With revTPSS, we obtain for TiMoS2Te2 in P-6m2 (on the lattice of ZrMoS2Te2) a density of states within about 0.2 eV of the Fermi level of 0.589 states/eV per atom, a spin polarisation near the Fermi level of 42.44 % and a largest spin moment on one atom of 0.197 μB. With HLE16, we obtain for ZnGaSbS in R3m a hole mass (harmonic mean over directions) of 0.182 m_e.